monoclinic Zr$_{3}$Cu$_{5}$ (P2$_{1}$); r2SCAN meta-GGA; density: 7.78 g/cm³; energy above competing phases: 45 meV/atom; cohesive energy: 4.71 eV/atom; states at Fermi level: 0.66 per eV per atom
Ba3SeO6 (R-3); r2SCAN meta-GGA; density: 6.15 g/cm³; energy above competing phases: 2 meV/atom; cohesive energy: 4.79 eV/atom
rhombohedral SbAs (R$\bar{3}$m); r2SCAN+rVV10; density: 6.24 g/cm³; energy above competing phases: 12 meV/atom; cohesive energy: 2.91 eV/atom; states at Fermi level: 0.07 per eV per atom [measured: SbAs (allemontite, R-3m): density = 6 g/cm³]
ZnAl2Se4 (C2/m); r2SCAN meta-GGA; density: 5.03 g/cm³; energy above competing phases: 164 meV/atom; cohesive energy: 3.51 eV/atom [measured: ZnAl2Se4 (I-4): density = 4.37 g/cm³ (direct experimental density, not x-ray)]
Ge3Se7 (P1); r2SCAN+rVV10; density: 4.68 g/cm³; energy above competing phases: 9 meV/atom; cohesive energy: 3.37 eV/atom [measured: Ge3Se7 (amorphous, glass): density = 4.277 g/cm³ (ultrasonic)]
Sc2Si (P4/nmm); r2SCAN meta-GGA; density: 3.22 g/cm³; cohesive energy: 4.89 eV/atom; states at Fermi level: 0.654 per eV per atom
Zn3GaN3 (P2/m); r2SCAN meta-GGA; density: 6.29 g/cm³; energy above competing phases: 39 meV/atom; cohesive energy: 3.26 eV/atom
Ag2CdAt4 (I-42m); r2SCAN+rVV10; density: 7.05 g/cm³
CuGaMoO5 (P4/nmm); r2SCAN meta-GGA; density: 4.52 g/cm³; energy above competing phases: 159 meV/atom; cohesive energy: 4.96 eV/atom
monoclinic Sr$_{2}$MgIn$_{2}$N$_{4}$ (C2/m); r2SCAN meta-GGA; density: 5.49 g/cm³; energy above competing phases: 52 meV/atom; cohesive energy: 3.83 eV/atom
tetragonal Fe$_{4}$Rh$_{3}$Pd (P4/mmm); r2SCAN meta-GGA; density: 9.79 g/cm³; energy above competing phases: 45 meV/atom
rhombohedral Ag$_{2}$GaBO$_{4}$ (R$\bar{3}$m); r2SCAN meta-GGA; density: 5.87 g/cm³; energy above competing phases: 220 meV/atom; cohesive energy: 4.60 eV/atom